Crystal; Symmetry; Method; Volume [Å³ per atom]
orthorhombic YS2F; Cmmm, No. 65; r2SCAN+rVV10; 23